Simulation summary

At the HSE level, a gallium vacancy near the interface of an Al₂O₃ layer on the Ga-terminated GaAs(001) surface (6.1 Å into the GaAs from interface 1, the upper cation-terminated (001) face of GaAs against Al2O3, at a site bonded to 4 As) (remark: one site in one model; not converged with the cell's size; this method missed its lab check) shows a vertical transition level relative to the valence band maximum of GaAs, q = -2 → -3 of 0.89 eV, a relaxation energy after the vertical transition from charge -2 to -3 of 0.20 eV, a vertical transition level relative to the valence band maximum of GaAs, q = -3 → -2 of 0.54 eV, a relaxation energy after the vertical transition from charge -3 to -2 of 0.14 eV and a configuration-coordinate difference ΔQ between the -2 and -3 charge states of 2.5 amu^½ Å.
At the HSE level, a near-interface V_As in a pseudomorphic In₀.₅Ga₀.₅P/GaAs(001) heterostructure (4.9 Å into the GaAs from interface 1, at a site bonded to 4 Ga) (remark: one site in one model; a metastable level; the defect moves or rebonds away from this site; not converged with the cell's size; this method missed its lab check) shows a vertical transition level relative to the valence band maximum of GaAs, q = -2 → -3 of 0.99 eV, a relaxation energy after the vertical transition from charge -2 to -3 of 0.28 eV, a vertical transition level relative to the valence band maximum of GaAs, q = -3 → -2 of 0.57 eV, a relaxation energy after the vertical transition from charge -3 to -2 of 0.15 eV and a configuration-coordinate difference ΔQ between the -2 and -3 charge states of 3.4 amu^½ Å.